Calculated properties

clean m-ZrO<sub>2</sub>(-111), ligand transfer O* + Hacac → O-H* + acac*, which hands acac to a top Zr atom (originally bonded to 6 O), 1.33 nm² slab cell / r²SCAN+rVV10 / length of the O–Zr bond formed in the reaction, in the product geometry 2.19 Å / length of the H–O bond formed in the reaction, in the product geometry 0.96 Å
gaseous MoF3(NH2)⁺, doublet, cation of: amidotrifluoromolybdenum / ωB97X-D3(BJ) / shortest central atom–ligand distance d(Mo–F) 1.788 Å / longest Mo–F distance from the central atom to a ligand 1.794 Å / Mo–N interatomic distance 1.832 Å / F-Mo-F bond angle (min.) 111 deg / maximum F-Mo-F angle 122 deg / minimum F-Mo-N angle 101 deg
amorphous InGaZnO<sub>4</sub> with a low mass density of 5.53 g cm⁻³, metal with a share of the trapped electrons at interstitial H (charge -1; with two electrons trapped on metals) / r²SCAN ΔSCF (remark: not checked against measurements; a learned potential made the glass; most sites may ionize in a larger cell; some sites include a lasting rearrangement of the glass; most sites are probably less stable than at charge +1) / Zn 2p binding energy shift scatter (1σ, 8 sites where the selected atom is Zn) 0.19 eV
non-crystalline In–Ga–Zn oxide with [In]:[Ga]:[Zn] = 1:3:2, O atom (bonded to 1 Ga and 2 Zn at 1.80 to 2.00 Å), pristine structure from quench run 4 / r²SCAN with semicore states (remark: such values missed their lab check; a learned potential made the glass) / ¹⁷O quadrupole coupling constant (C_Q) 5.23 MHz
rutile cell of 8 TiO<sub>2</sub> formula units in which 1 Al and 1 Ta occupy Ti sites, (101) layer lattice-matched by strain to MoO<sub>2</sub>, lowest in energy of the arrangements tried, space group P1, parent rutile cell axes, single domain under constant strain at 0 K / PBEsol (remark: the same calculation in r2SCAN+rVV10 missed its lab check; for one orientation of the dopants; undoped rutile TiO2 comes out much too soft) / average total (electronic + ionic) dielectric constant 130 / out-of-plane static κ 123 / static dielectric constant along a 132 / total (electronic + ionic) dielectric constant along b 154 / zero-frequency relative permittivity for E ∥ c 102
[VO(H<sub>2</sub>O)<sub>5</sub>]2+ cation in aqueous media, octahedral, S = 1/2 / ωB97M-V/SMD//B3LYP-D4 with 12 explicit outer waters (remark: a structure keeps a stray imaginary mode) / mean total outer-water charge ⟨Q<sub>IAO</sub>⟩ 0.74 e
non-crystalline In–Ga–Zn oxide with [In]:[Ga]:[Zn] = 5:1:3, O atom (bonded to 3 In and 1 Zn; 3.58 Å from the defect) at interstitial H (charge +1; as a hydroxyl; nearest metals Zn at 2.2 Å, Ga at 2.5 Å, In at 2.7 Å, In at 2.7 Å and In at 2.7 Å) / r2SCAN (remark: such values missed their lab check; a learned potential made the glass; the structure isn't a minimum in HSE06) / ¹⁷O quadrupole coupling constant (C_Q) -2.51 MHz / quadrupolar asymmetry 0.33
reaction cyclo[CCCHCHCH]* → CHCHCHCC* on Ni/Si-terminated NiSi(111) precovered with 13.0 Si per nm², slab cell with a surface area of 1.16 nm² / optB88-vdW//rev-vdW-DF2 (remark: not checked against measurements) / energy change of the surface reaction, each species adsorbed on its own 1.02 eV
amorphous phase of Si<sub>3</sub>N<sub>4</sub>, reaction Si-N + H2S → Si-SH + H-N of one molecule with one Si-N bond, post-reaction configuration for one typical 1.81 Å bond, original first shell of the attacked Si: 4 N, of the leaving N: 3 Si at 114° and 125° to the bond / r²SCAN+rVV10 (remark: a learned potential made the glass; other bonds change too) / d(Si–N) between the attacked and leaving atoms 2.87 Å / Si–S_mol distance at the attacked Si 2.34 Å / distance d(S–H) between the molecule's S and the H being transferred 3.58 Å / distance between the leaving N and the transferred H 1.03 Å
isolated system of one neutral chlorine atom and one neutral cobalt atom, for the lowest state found, signed by the polarity of the cobalt end / scalar-relativistic r²SCAN / electric dipole moment at an internuclear distance of 1.8 Å 3.46 D
Si dangling bond (backed by two O and one Si) with added H near the interface of SiO2 on Si(110), 1.4 Å into the a-SiO<sub>2</sub> from interface 1 / HSE06 (remark: one site in one model; shallow levels aren't counted; a lower structure may be missing) / q for all E<sub>F</sub> within the Si band gap 0.00 e
amorphous In-Ga-Mg oxide (In:Ga:Mg = 1:1:1) / r2SCAN (remark: a learned potential made the glass; not checked against measurements) / average coordination number of O 3.68
cubic TiC, substitutional palladium on the titanium site (Pd<sub>Ti</sub>) / r2SCAN (remark: not checked against measurements) / triply degenerate eigenvalue of the elastic dipole tensor (> 0 for dilatation of the crystal) 1.5 eV
CCHC(C)O* + O* → CCC(C)O* + OH* on Mo(321) / rev-vdW-DF2 (remark: this method missed its lab check) / activation energy relative to the separately adsorbed reactants 1.88 eV
HI on an initially clean (110) surface of RuAl, non-dissociative adsorption, θ = 1.00 nm⁻² / r²SCAN+rVV10 (remark: at best metastable, as a reacted form is lower in r2SCAN+rVV10) / total Bader charge summed over the adsorbate atoms, net of nuclear charge 0.06 e / adsorption-induced work function change -0.58 eV
bare Ru(0001), reaction [C4H9S]* + AlMe3 → Me* + [C4H9S]AlMe2* (AlMe3 = trimethylaluminium) at a full inhibitor layer of butanethiol (bound by BuSH → C4H9S* + ½ H2; 5.7 per nm²), less one molecule per cell,, 1.57 nm² cell / optB88-vdW//r²SCAN+rVV10 (remark: not checked against measurements; the separated products may be too high) / reaction energy from the separated reactants to the separated products 1.25 eV
a free-standing (101) film of 8 cation layers cut from polar orthorhombic (Pca21) HfO2, polar axis c, with 1 × (O replaced by NH) on each face per 36 Å² cell / HSE06 on r²SCAN+rVV10 geometries (remark: not checked against measurements) / parent-crystal ΔE vs. bulk monoclinic (P21/c) 72.4 meV per cation
Ag adatom on free-standing phosphorene / HSE06 / most stable charge state for E<sub>F</sub> at midgap 1 e / most positive thermodynamically stable charge 1 e / q<sub>min</sub> (stable charge states) 0.00 e
isolated system of one neutral carbon atom and one neutral titanium atom, lowest state found, head-on (180° c.m. scattering), c.m. energies / scalar-relativistic ωB97M-V (remark: not checked against measurements) / apsis of the collision at 1 eV 1.226 Å / apsis of the collision at 3 eV 1.175 Å / apsis of the collision at 10 eV 1.062 Å / apsis of the collision at 30 eV 0.910 Å / apsis of the collision at 100 eV 0.711 Å / apsis of the collision at 300 eV 0.523 Å
atomic O adsorbed on GaAs(110), with one OH on each top Ga and one H on each top As, coverage 0.74 per nm² / HSE06-D3//r²SCAN+rVV10 (remark: not checked against measurements; the surface is metastable, as it has a lower form; at best metastable, as a reacted form is lower in r2SCAN+rVV10; a bond of the surface opens) / electronic adsorption energy ΔE<sub>ads</sub>, exothermic negative -4.17 eV / adsorption energy using one-half the total energy of free O<sub>2</sub> as the zero -1.46 eV
the reaction MoO(NH2)Cl3* → MoO(NH)Cl3* + H* on Mo/N-terminated β-Mo2N(001) / harmonic transition-state theory on optB88-vdW//rev-vdW-DF2 (remark: the same calculation in rev-vdW-DF2 missed its lab check on barriers) / log10 k<sub>fwd</sub> (s⁻¹) at 200 °C -1.8 / log10 k<sub>fwd</sub> (s⁻¹) at 300 °C 0.9 / log10 k<sub>fwd</sub> (s⁻¹) at 400 °C 2.8 / log10(k<sub>rev</sub>/s⁻¹) at 300 °C, per site at unit coverages 1.4
aqueous conversion of [Hg(NH2OH)(H2O)5]²⁺ (distorted octahedral, singlet, ligand bound by 1 amine N, protonated at O on N) to [Hg(NH2OH)(H2O)3]²⁺ (tetrahedral, singlet, ligand bound by 1 amine N, protonated at O on N), balanced by liquid water; ligand, in any protonation state: hydroxylamine / r²SCAN-D4/SMD//B3LYP-D4 with no outer waters (remark: not checked against measurements) / ΔG° at 25 °C 14.2 kJ mol⁻¹
aqueous-phase rupture of the Si–O linkage by HF in tin silicate modeled as the cluster Si(OH)<sub>3</sub>-OSn(OH)<sub>3</sub>, 3 additional explicit water molecules, 1 M etchant, associative pathway, not the lowest path found / LC-ωPBE-D3(BJ)/SMD//B3LYP-D4 (remark: this method missed its lab check; the metal has fewer neighbors than in many solids, so may react far more easily than its film; the metal may hold too few waters; forms with a further bridge, which can be much lower, were left out) / largest free energy barrier at 25 °C measured from the reactants or any preceding minimum 64.9 kJ mol⁻¹
gas-phase reaction MoCl5 + SiH3NHSiH3 → Mo(N(SiH3)2)Cl4 + HCl, second reactant: a molecular model of an imide bridge; surface modeled: silicon nitride / PBE0-D3(BJ)//ωB97X-D3(BJ) (remark: not checked against measurements) / enthalpy change from reactants to products at 298 K -23.7 kJ mol⁻¹
bare W(110) versus amorphous SiO2 with 4.1 OH per nm², initial uptake of TaCl5 after the inhibitor (dimethylamino)trimethylsilane (100 Pa; a layer with a one-molecule gap in each cell wherever it stays), precursor at 10 Pa / transition-state theory on r²SCAN+rVV10 (no better than guessing on published processes) (remark: this method missed its lab check on sticking probabilities; first steps on ideal surfaces, not a film's selectivity; one patch of a glass that a learned potential made; the slab has a lower form; this approach missed its lab check on selectivity; uptake on W(110) may be too high) / decadic logarithm of the uptake rate ratio r(W(110))/r(SiO<sub>2</sub>) at 250 °C 4.4
Cu (No. 225), freestanding [110]-oriented nanowire, 1.57 nm in diameter,, 43 atoms per period / r2SCAN / bond deficit of the ideal cut normalised to the bulk bond count (r<sub>cut</sub> = 3.03 Å) 14 % / proportion of under-coordinated atoms in the unrelaxed, as-cut geometry 47 %
Ag (Fm-3m), adsorbed atomic Cl on the (111) surface, unreconstructed, with the B step (close-packed, with a triangular microfacet), on the vicinal (332) surface with terraces 13.2 Å wide, one Cl per 8.6 Å of step / RPBE on rescaled PBEsol geometries (remark: not checked against measurements) / E<sub>terrace</sub> − E<sub>step</sub> (total energies at the most stable site of each kind, positive if the step is preferred) 0.21 eV / step energy change Δβ per unit length (Cl moved from terrace to step) -23 meV/Å / log₁₀ of the step/terrace Boltzmann population ratio per site at 25 °C (lowest-energy site of each, dilute limit) 3.5 / log₁₀ of the step/terrace Boltzmann population ratio per site at 200 °C (lowest-energy site of each, dilute limit) 2.2 / log₁₀ of the step/terrace Boltzmann population ratio per site at 400 °C (lowest-energy site of each, dilute limit) 1.5
amorphous SiO2 of low density, reaction Si-O + HF → Si-F + H-O of one molecule with one Si-O bond, mean over 3 typical bonds / PBE0-D3(BJ) on r²SCAN+rVV10 geometries (remark: barely checked against measurements; the glass is a bond-switching model; probably about 0.2 eV too low, to judge by coupled cluster on molecules; at some sites the attacked bond doesn't fully break) / ΔE‡ (relative to the separated gas molecule and glass) 1.07 eV / ΔE‡ relative to the molecule's lowest minimum beside the bond 1.29 eV
AbC AcB-stacked antiparallel bilayer PtS<sub>2</sub>, sites labeled bottom to top, uppercase for anions, external vertical field D/ε0, upward taken as positive, frozen geometry, potential in the vacuum above minus that below, external linear potential removed / r²SCAN+rVV10 (remark: not checked against measurements) / electrostatic potential jump at a displacement field of 2 V/nm 1919.0 mV
α-SnO, substitutional silver on the tin site (Ag<sub>Sn</sub>) / r²SCAN+rVV10 with HSE06 band edges + a hydrogenic model with r²SCAN's band mass (remark: an unsure finite-size correction; less sure for a partly filled d or f shell; this method missed its lab check) / (1−/0) charge transition level above the VBM 0.11 eV / (1−/0) charge transition level below the CBM 0.16 eV
gas-phase reaction FeCpI(CO)2 → FeCpI(CO) + CO / ωB97M-V//PBE0-D3(BJ) (remark: this method missed its lab check; unsure, as CCSD(T) disagrees; a ground state's spin is unsure) / BDE at 298 K 93.8 kJ mol⁻¹ / Gibbs energy change on reaction at 298 K and 1 bar 40 kJ mol⁻¹ / Gibbs energy change on reaction at 500 K and 1 bar 4 kJ mol⁻¹ / Gibbs energy change on reaction at 700 K and 1 bar -32 kJ mol⁻¹
W(110) slab, initially bare, with F surface coverage of 21.2 atoms per square nanometre, 0.85 nm² slab cell / r²SCAN+rVV10 (remark: a rebuilt layer, which a real surface needn't reach) / mean Bader charge on the unmodified surface, lifted W bonded to 6 added F -0.07 e / mean Bader charge after the modification, lifted surface W bonded to 6 F of the added atoms 3.42 e